Compound & Symmetry & Case & Theory & Remark & Heat of formation [eV atom⁻¹] & experiment \\
\hline
FeGaCl$_6$ & R3 & - & DFT-LDA & doubtful: it includes the strain energy of another functional's geometry & -1.1 & - \\
Ag$_2$CuAl$_2$ & C2/m & - & DFT (PBE) & - & -0.1 & - \\
Sb$_2$Te$_3$ & Pnma & - & MACE-MPA-0+D3(BJ) (machine-learned potential) & - & -0.1 & Sb2Te3 (rhombohedral, R-3m): formation enthalpy = -56.5 kJ/mol (298 K) \\
InTe & I4/mcm & - & DFT-LDA & - & -0.3 & formation enthalpy = -17.2 kcal/mol, or -0.373 eV/atom (298 K) \\
ScGaBiAlO$_6$ & R3 & - & MACE-MPA-0 (machine-learned potential) & - & -2.5 & - \\
Hf$_2$SeS$_3$ & P$\bar{3}$m1 & - & DFT (PBEsol) & doubtful: it includes the strain energy of another functional's geometry & -1.5 & - \\
NdMn$_6$Si$_5$Ge & P6mm & - & DFT (PBE) & - & -0.4 & - \\
3R-NbSe$_2$ & R3m & sheet, 1 layer & MACE-MPA-0 (machine-learned potential) & doubtful: it includes the strain energy of another functional's geometry & -0.9 & - \\
SnSTe & P3m1 & - & PBE+D3(BJ) & - & -0.3 & - \\
HfTa$_3$Se$_7$O & Pmm2 & - & DFT (r2SCAN) & doubtful: it includes the strain energy of another functional's geometry & -1.1 & - \\
In$_2$Ga$_3$AlAs$_3$P$_3$ & P1 & - & rSCAN & doubtful: it includes the strain energy of another functional's geometry & -0.5 & - \\
BiSbTe$_3$ & P2$_1$/m & sheet, 1 layer & PBE+D3(BJ) & - & -0.1 & - \\
RuO$_2$ & P4$_2$/mnm & - & DFT (PBE) & doubtful: it includes the strain energy of another functional's geometry & -1.0 & formation enthalpy = -1.05 eV/atom (298 K) \\
CdI2-type VTe$_2$ & - & sheet, 1 layer & optB86b-vdW & doubtful: it includes the strain energy of another functional's geometry & -0.2 & - \\
HfZrTi$_2$O$_8$ & Imm2 & - & DFT (PBE) & doubtful: it includes the strain energy of another functional's geometry & -3.2 & - \\
CuSnO$_2$ & P4mm & - & DFT-LDA & - & -0.9 & - \\
MoCo$_2$B$_4$ & Immm & - & DFT (PBEsol) & - & -0.5 & - \\
melilite-type Ba$_2$ZnGe$_2$O$_7$ & - & - & DFT (PBEsol) & - & -2.3 & - \\
Al$_2$InGaTe$_3$Se & Immm & - & SevenNet-l3i5 (machine-learned potential) & - & -0.2 & - \\
Li$_2$Sc$_2$Te$_3$Se & R3m & - & DFT (PBEsol) & - & -1.0 & - \\
Zr4Co4Bi3Sb & P-43m & - & DFT (PBEsol) & - & -0.6 & - \\
In$_5$P$_2$As$_3$ & R3m & - & PET-MAD-S 1.6 (machine-learned potential) & - & -0.4 & - \\
SiGe$_4$C$_3$ & P$\bar{4}$3m & - & SCAN & - & 0.6 & - \\
GaBNP & Pmn2$_1$ & - & PET-OMat-S (machine-learned potential) & - & -0.4 & - \\